DFT results

r²SCAN gives BiTiTaO6 [P-31c] a modulus of rigidity (G) of 72.1 GPa, a Young modulus of 187 GPa, a Poisson's ratio σ of 0.30, a volumetric mass density of 7.60 g/cc, a bulk modulus of 147 GPa and a universal anisotropy of 0.69. r²SCAN gives Ca2WN3 [P-1] a modulus of rigidity (G) of 38.5 GPa, a Young modulus of 101 GPa, a Poisson's ratio σ of 0.32, a volumetric mass density of 5.55 g/cc, a bulk modulus of 87.9 GPa and a universal anisotropy of 1.6. r2SCAN+rVV10 predicts that ReO2F3 [P21/c] has a modulus of rigidity (G) of 15.4 GPa, a Young modulus of 36.8 GPa, a Poisson's ratio σ of 0.20, a volumetric mass density of 5.81 g/cc, a bulk modulus of 20.0 GPa and a universal anisotropy of 0.59. r²SCAN predicts that Nb4Mn2In5 [P2/m] has a modulus of rigidity (G) of 61.8 GPa, a Young modulus of 155 GPa, a Poisson's ratio σ of 0.26, a volumetric mass density of 8.45 g/cc, a bulk modulus of 107 GPa and a universal anisotropy of 0.24. r²SCAN gives Sr3Rh4Pb13 [Pm-3n] a modulus of rigidity (G) of 25.5 GPa, a Young modulus of 67.2 GPa, a Poisson's ratio σ of 0.32, a volumetric mass density of 10.6 g/cc, a bulk modulus of 61.8 GPa and a universal anisotropy of 0.26. r2SCAN+U predicts that Cs2KV3F12 [P-1] has a modulus of rigidity (G) of 18.4 GPa, a Young modulus of 46.5 GPa, a Poisson's ratio σ of 0.26, a volumetric mass density of 3.76 g/cc, a bulk modulus of 29.7 GPa and a universal anisotropy of 1.7. r²SCAN gives TiCoIrAl [F-43m] a modulus of rigidity (G) of 108 GPa, a Young modulus of 276 GPa, a Poisson's ratio σ of 0.28, a volumetric mass density of 10.1 g/cc, a bulk modulus of 210 GPa and a universal anisotropy of 0.45. r2SCAN+rVV10 predicts that C4H5O4NS [P-1] has a modulus of rigidity (G) of 6.2 GPa, a Young modulus of 16.2 GPa, a Poisson's ratio σ of 0.30, a volumetric mass density of 1.87 g/cc, a bulk modulus of 13.2 GPa and a universal anisotropy of 4.2. r²SCAN gives GeSi15 [P-1] a modulus of rigidity (G) of 67.9 GPa, a Young modulus of 165 GPa, a Poisson's ratio σ of 0.21, a volumetric mass density of 2.52 g/cc, a bulk modulus of 95.4 GPa and a universal anisotropy of 0.22. r²SCAN gives TaNbFe [Ima2] a modulus of rigidity (G) of 59.1 GPa, a Young modulus of 161 GPa, a Poisson's ratio σ of 0.36, a volumetric mass density of 11.5 g/cc, a bulk modulus of 193 GPa and a universal anisotropy of 0.10. r²SCAN predicts that TiCoNiRh [Pmmm] has a modulus of rigidity (G) of 102 GPa, a Young modulus of 262 GPa, a Poisson's ratio σ of 0.29, a volumetric mass density of 8.91 g/cc, a bulk modulus of 203 GPa and a universal anisotropy of 0.83. r²SCAN gives HfTi6Mn2 [C2/m] a modulus of rigidity (G) of 62.0 GPa, a Young modulus of 161 GPa, a Poisson's ratio σ of 0.30, a volumetric mass density of 6.64 g/cc, a bulk modulus of 134 GPa and a universal anisotropy of 0.44. r²SCAN predicts that LiCaPb [P-6m2] has a modulus of rigidity (G) of 26.7 GPa, a Young modulus of 62.9 GPa, a Poisson's ratio σ of 0.18, a volumetric mass density of 5.45 g/cc, a bulk modulus of 32.2 GPa and a universal anisotropy of 0.05. r²SCAN gives ZrTa3Nb4 [P4/mmm] a modulus of rigidity (G) of 37.5 GPa, a Young modulus of 105 GPa, a Poisson's ratio σ of 0.40, a volumetric mass density of 11.3 g/cc, a bulk modulus of 168 GPa and a universal anisotropy of 0.13. r²SCAN gives Nb2Ru3Ga [P4/mmm] a modulus of rigidity (G) of 76.5 GPa, a Young modulus of 207 GPa, a Poisson's ratio σ of 0.36, a volumetric mass density of 10.3 g/cc, a bulk modulus of 239 GPa and a universal anisotropy of 0.73. r²SCAN predicts that HfMnRh2 [P4/mmm] has a modulus of rigidity (G) of 82.1 GPa, a Young modulus of 215 GPa, a Poisson's ratio σ of 0.31, a volumetric mass density of 11.7 g/cc, a bulk modulus of 188 GPa and a universal anisotropy of 0.57.